Ti4Ge7TcF32 (Pm); r2SCAN+U+rVV10 (remark: the magnetic order is undecided); maximum magnetic moment on an individual atom: 3.38 μB; Js: 0.09 T; E(lowest non-FM order) − E(FM): 0.0 meV per magnetic atom
Sc6Al2O (Fm-3m); r²SCAN (remark: the magnetic order is undecided); maximum magnetic moment on an individual atom: 0.14 μB; Js: 0.00 T; spin polarization ratio at the Fermi energy (absolute value): 0.00 %; E(lowest non-FM order) − E(FM): -1 meV per magnetic atom
NiSeO3 (Pnma); r2SCAN+U+rVV10; maximum magnetic moment on an individual atom: 1.71 μB; Js: 0.00 T; E(lowest non-FM order) − E(FM): -21 meV per magnetic atom [experiment: ordered moment 2.11 μB (perovskite, for Ni, 2.3 K, neutron powder diffraction)]
iron titanium tantalum oxide FeTi3TaO10 (Imma); r2SCAN+U; maximum magnetic moment on an individual atom: 3.85 μB; Js: 0.00 T; E(lowest non-FM order) − E(FM): -153 meV per magnetic atom